Computed values

crystal & space group & theory & volume [A^3/atom] \\
\hline
orthorhombic Ag3Zn2 & Immm & DFT-r2SCAN & 16 \\
orthorhombic IrPt2Cu & Cmmm & DFT-r2SCAN & 14 \\
Zr5NiZn4 & P4/mmm & DFT-r2SCAN & 18 \\
monoclinic NpNbO4 & C2/c & DFT-r2SCAN & 13 \\
monoclinic Ba3Bi4O & P2_1/c & r²SCAN+rVV10 & 36 \\
triclinic C15H14N2O2 & P-1 & r²SCAN+rVV10 & 9 \\
Ba12PtAu5 & C2/m & r²SCAN+rVV10 & 47 \\
Rb2BaPbBr6 & P21/c & r²SCAN+rVV10 & 39 \\
tetragonal MnIr4Al3 & I4/mmm & DFT-r2SCAN & 14 \\
tetragonal Ba2Cu4InGe3 & P-4m2 & DFT-r2SCAN & 21 \\
orthorhombic Sr3ZnIn & Cmcm & DFT-r2SCAN & 36 \\
rhombohedral CsTa4S8 & R-3m & r²SCAN+rVV10 & 27 \\